{"compound": "CuFeBr2I2", "space_group": "P1", "system": "-1% biaxial strain in the (010) plane", "method": "PET-OMat-S (machine-learned potential)", "strain energy [meV per atom]": 0.396, "mean in-plane normal stress in the tension-positive convention [GPa]": -0.171}